{"compound": "monoclinic Ca3Ge2P4", "space_group": "P2_1/c, No. 14", "method": "r2SCAN", "density [g/cm³]": 3.17, "energy above competing phases [meV/atom]": -41, "cohesive energy [eV/atom]": 4.00}